| Crystal | System | Method | Remark | Result |
|---|---|---|---|---|
| an O vacancy with added 2 F near the interface of monoclinic HfO2(001) on amorphous SiO2 | 0.6 Å into the amorphous SiO2 from interface 1 | HSE06 hybrid DFT | one site in one model | net spin magnetic moment in charge state 0 0.00 μ_B |
| interstitial H near the interfaces of ZrO$_{2}$ over SiO$_{2}$ on Si(001) | 0.7 Å into the amorphous SiO2 from interface 2, the first interface of SiO2 with ZrO2, bonded to 1 O at charge +1, bonded to 1 Zr at charge -1 | HSE06 hybrid DFT | one site in one model; the H stays a proton, with its electrons on the stack's own atoms | net spin magnetic moment in charge state 0 1 μ_B; distance from the H atom to its nearest bonded neighbor, O, in the 0 charge state 0.994 Å; intrinsic atomic orbital charge, H atom, q = 0 0.34 e; max. Hirshfeld spin per atom (Si, q = 0) 0.48 μ_B |